Calculated properties

Within r2SCAN meta-GGA, cleavage along the (111) plane of InAs (F4̄3m) (fracture surfaces ending in In and As layers respectively, originally 2.65 Å apart) (remark: not checked against measurements) is found to have a peak traction (in rigid separation) of 13.0 GPa and an opening at the peak traction of 0.6 Å. Cleavage on the (0001) plane of InGaZnO4 (R3m) (cation-ordered R3m structure, cut between atomic planes 1.96 Å apart, with O outermost on one side and Ga and O on the other) was studied in r2SCAN+rVV10 on r2SCAN geometries (remark: not checked against measurements), where its peak traction (in rigid separation, estimated at r2SCAN's peak opening) equals 30.2 GPa.